Calculated properties

C at the Σ9 (221)[1-10] symmetric tilt grain boundary in fcc Rh, one solute atom per 0.87 nm² by RPBE (remark: the same calculation in r2SCAN missed its lab check) → lowest segregation energy, referenced to an interstitial site in bulk Rh (negative values favour segregation) -0.50 eV